Calculated properties

Formula  Symmetry  System  Theory  Remark  Result
gas-phase reaction MoOF4 + Si(CH3)(OSiH3)3 → MoO(CH3)F3 + SiF(OSiH3)3  -  second reactant: a molecular model of a methyl; surface modeled: a low-k organosilicate  ωB97X-D3(BJ)  -  r_Mo–C (new bond in product 1) 2.11 Å; Mayer bond order between the newly bonded Mo and C atoms in the first product 1.09; Hirshfeld charge of Mo in the first product 1.04 e; Si–F internuclear separation for the new bond in the second-listed product 1.58 Å; Mayer bond order between the newly bonded Si and F atoms in the second product 1.22; Hirshfeld charge q(Si) at the reaction site of product 2 0.63 e
wurtzite AlN  P63mc  C on Al's site, charge +2, spin 1/2, about Cs symmetry, nucleus: Al with 4 N at 1.85 to 2.04 Å, 5.15 Å from the atom with the most spin, mean of 2 alike  r2SCAN on HSE06 geometries  the isotropic part lacks core polarization  isotropic hyperfine parameter a for ²⁷Al -1.81 MHz; ²⁷Al anisotropic hyperfine constant b (A∥ = a + 2b) 0.27 MHz
amorphous-phase Zr₂Al₂O₇  -  reaction Al-O + NH3 → Al-NH2 + H-O of one molecule with one Al-O bond, at one typical 1.78 Å bond of the attacked AlO5 unit, leaving O shared by 2 Al and 1 Zr, its other bonds at 95° and 136° to this one  r2SCAN+rVV10  a learned potential made the glass; other bonds change too; includes a lasting rearrangement of the glass  ZPE correction to the energy of the reactant complex (relative to the isolated molecule and pristine glass) 0.20 eV
(110)-oriented silicon with hydrogen surface termination outside the reaction site  -  band of the Si-Si stretch of SiH3 bonded to Si (mixed with the motion of the slab's own bonds; one mode per cell) at the reacting site before the step SiH3* → SiH* + H2(g) (at two bonded surface atoms (Si-SiH3 and Si-H)), cell covering 1.3 square nanometres  PBEsol  not checked against measurements; less sure, as it couples to atoms that were held; rough, from few k-points  IR intensity per cell summed over both in-plane directions 12 km/mol
heterostructure of SiO₂ on 4H-SiC with (112̄0) substrate orientation  -  Si atom (bonded to 1 F at 1.60 Å and 3 C at 1.83 to 1.86 Å; bonded to the added F; 0.9 Å into the 4H-SiC from the interface) at a Si dangling bond (backed by three C) with added F (charge 0; 0.2 Å into the 4H-SiC from the interface) in a stack  HSE06 ΔSCF  atoms' shifts narrowly missed their lab check; one small model of the interface; the frozen core made Si's shifts 12% too large in test molecules  Si 2p chemical shift relative to the same atom in the absence of the defect 0.97 eV
Al-Re compound Al₆Re  #63  Re monovacancy  PBEsol + dilute-defect thermodynamics  not checked against measurements  low-T effective defect formation energy, E_f^eff, for the on-stoichiometry crystal 1.23 eV
IrHCl₂ + H⁺ + 2e⁻ channel in the electron ionization of gas-phase IrH₂Cl₂  -  -  PBE0-D3(BJ)//ωB97X-D3(BJ)  not checked against measurements  0 K thermochemical limit for the reaction 16.32 eV
CoSi2  -  A step (close-packed, with a square microfacet) on the (111) surface, fluorite structure, unreconstructed, terrace ending in a whole Si-Co-Si layer, one layer high, from the vicinal (223) surface with terraces 15.2 Å wide, third lowest-energy edge termination in PBEsol at midway chemical potentials, whose least coordinated atom is Co with 4 neighbours, with 1 fewer Si atom per period than the crystal and its terraces would have  PBEsol  -  step relaxation energy per period (unrelaxed minus relaxed) 148 meV; number of missing neighbors within 2.76 Å per step period, in excess of those of the terraces 2.67; repeat distance along the step 3.76 Å; ledge height 3.07 Å
Mo substituting for Al at the Σ5 (210)[001] symmetric tilt grain boundary in L12 Al₃Sc  -  number of solute atoms per unit GB area = 2.68 nm⁻²  LAK + Landauer transport  the same calculation in r2SCAN missed its lab check on pure metals' clean boundaries; may not be converged  change in specific resistance relative to the clean grain boundary 1.24 fΩ m²; area-specific resistance 2.80 fΩ m²; mean electron reflection probability 61.7 %; ballistic Landauer conductance per unit area 0.2203 ×10¹⁵ S/m²
zinc blende GaN with Nd on 8.33% of the cation sites  -  stress-free, one quasi-random Ga44Nd4N48 cell  LDA  the same calculation in HSE06 missed its lab check; 4f levels left out  computed band-gap energy (counting any defect levels) 1.82 eV
H at an interstitial site in a-Ga₂O₃  -  simulation cell of 180 atoms, sample ID 2  HISS + transition-state theory with r2SCAN prefactors  a learned potential made the glass; the activation energy is too high, to judge by measurements  log10(D [cm²/s]) (q = +1, T = 100 °C) -18.3; log10(D [cm²/s]) (q = +1, T = 200 °C) -14.6; log10(D [cm²/s]) (q = +1, T = 300 °C) -12.3; log10(D [cm²/s]) (q = +1, T = 400 °C) -10.6
(101)-oriented alpha-cristobalite SiO₂ with 4.9 surface NH₂ sites per nm²  -  band of the symmetric N-H stretch of weakly hydrogen-bonded NH2 bonded to Si (the higher in wavenumber of 2 such; 2 modes per cell) at the reacting site before the step N-H* + Hf(NEtMe)4 → N-Hf(NEtMe)3* + HNEtMe, cell covering 1.6 square nanometres  r2SCAN+rVV10  such values missed their lab check in r2SCAN+rVV10; one of several forms of this termination; rough for a hydrogen-bonded group  anharmonic vibrational frequency in the Morse approximation 3296 1/cm
gas-phase reaction Ir(acac)(cod) → Ir(cod) + acac  -  acac: acetylacetonato, cod: 1,5-cyclooctadiene  PBE0-D3(BJ)  -  d(Ir-O) to the leaving ligand in the reactant 2.039 Å; sum of Wiberg-Mayer bond orders to the leaving ligand 0.74; Bader charge of the leaving ligand in the reactant -0.61 e; electronic dissociation energy to frozen fragments 577 kJ mol⁻¹
hydroxylated monoclinic ZrO2(-111), with 4.5 bridging OH per nm²  -  bis(2,4-dimethylpentadienyl)ruthenium adsorbed, 1.33 nm² cell  transition-state theory on rev-vdW-DF2//r2SCAN+rVV10  not checked against measurements  Arrhenius activation energy for molecular desorption (250 °C) 0.76 eV; common logarithm of k_des in s⁻¹ for the molecularly adsorbed species leaving intact at 150 °C 8.5; common logarithm of k_des in s⁻¹ for the molecularly adsorbed species leaving intact at 250 °C 10.3; common logarithm of k_des in s⁻¹ for the molecularly adsorbed species leaving intact at 350 °C 11.5; common logarithm of k_des in s⁻¹ for the molecularly adsorbed species leaving intact at 450 °C 12.3
bare Ru(0001)  -  tricarbonyl(trimethylenemethane)ruthenium adsorbed on a full inhibitor layer of 2,2,6,6-tetramethyl-3,5-heptanedione (enol) (bound by Hthd → C11H19O2* + ½ H2; 1.9 per nm²), 1.57 nm² cell  r2SCAN+rVV10  not checked against measurements; the adsorbed precursor has a lower state, perhaps behind a barrier  E_ads of the molecule (negative = bound) -0.60 eV
clean Mo(110) surface  -  reaction SiH3(NiPr2) → SiH2(NiPr2)* + H* (SiH3(NiPr2) = (diisopropylamino)silane) at a full inhibitor layer of aniline (bound by aniline → C6H6N* + ½ H2; 2.6 per nm²), less one molecule per cell,, cell footprint 1.54 nm²  rev-vdW-DF2//r2SCAN+rVV10  not checked against measurements; other bonds change too  reaction energy to the adsorbed products, relative to the separated reactants -3.78 eV